Calculated properties

| Compound | Space group | System | Theory | Remark | Result | expt. |
|---|---|---|---|---|---|---|
| orthorhombic CeAgSi2 | #63 | (001) facet, 8.3 Å film | HSE06 hybrid DFT | - | theoretical E_g 0.00 eV | - |
| Mg2Au9Ag | P4/mmm | neutral Ag interstitial, 48-atom cell, from the pure elements | r2SCAN meta-GGA | - | formation enthalpy 3.22 eV | - |
| Ge23Se | P1 | close pair | HSE06 hybrid DFT | doubtful: it includes the strain energy of another functional's geometry | pair interaction energy (negative = attractive) -1.183 eV | - |
| rhombohedral Ru3PtGa4 | #166 | (10-10) facet, 4.9 Å film | HSE06 hybrid DFT | - | theoretical E_g 0.00 eV | - |
| rhombohedral Sc2Ru3Ni | #166 | point defect Zr_Sc, 1 in 8 | r²SCAN+rVV10 | - | substitution energy E_sub 0.08 eV | - |
| h-BN | #194 | freestanding sheet, 2 layers | HSE06 hybrid DFT | - | electron affinity χ 0.85 eV | BN (cubic, F-43m): electron affinity = -0.3 eV |
| tetragonal RhAu2Zn3 | #123 | (110) facet, 4.3 Å film | DFT-LDA | - | work function 4.98 eV | - |
| monoclinic Ba3Pt7Ga2 | #12 | - | GGA-PBEsol | doubtful: it relaxed to a cell whose proportions differ from the given one's by over 8%; without LO-TO splitting | highest-frequency Γ mode without LO–TO splitting 252 cm^-1 | - |
| rhombohedral ordered Hg0.2Zn0.8Se0.2Te0.8 | #160 | - | PET-OMat-S+D3(BJ) (machine-learned potential) | - | G_Hill 19.44 GPa; Young's modulus (Voigt–Reuss–Hill average) 51.26 GPa; elastic tensor component C11 76.02 GPa; elastic tensor component C12 32.49 GPa; elastic tensor component C13 29.42 GPa; elastic tensor component C33 89.32 GPa | - |
| rhombohedral AgSnBi | #166 | (11-20) facet, 9.0 Å film | MACE-MPA-0 (machine-learned potential) | - | surface energy per unit area 0.36 J m-2 | - |
| trigonal CoAs2O6 | #162 | (10-11) facet, 6.1 Å film | r2SCAN meta-GGA | not the ground state | electron affinity χ 5.24 eV | - |
| tetragonal RuCo2Cu | #123 | neutral point defect Co_Ru, 32-atom cell | GGA-PBEsol | - | density of states within about 0.4 eV of the Fermi energy 1.237 states/eV per atom; spin polarisation of the electronic states near the Fermi level -35.14 %; total spin magnetic moment of the cell 37.36 Bohr magnetons; highest spin magnetic moment among all atomic sites 1.785 Bohr magnetons | - |